Calculated properties

Task: estimate the PBEsol on HSE06 bands+SOC result for GeO<sub>4</sub>Sn in No. 65.
Answer: electron mobility averaged over all directions at 300 K 386.7 cm²/Vs

Task: estimate the PBEsol result for Al<sub>2</sub>As<sub>3</sub>B in No. 156 (cell parameters taken from Al<sub>2</sub>BP<sub>3</sub>).
Answer: average nearest-neighbor distance 2.184 angstrom and average distance from the As site to the atoms in its nearest-neighbour shell 2.235 angstrom